When a W substitutional on Mo (W_Mo) in hexagonal TaMoS4 (P-6m2) (+1% biaxial strain in the (0001) plane, 1/4 doping) is calculated with PBE+D3(BJ), the ΔE_sub is 0.14 eV. When the orthorhombic MnWSi2(010) surface (Amm2) (6.0 Å thick) is calculated with DFT (PBEsol) (remark: doubtful), the WF is 4.64 eV.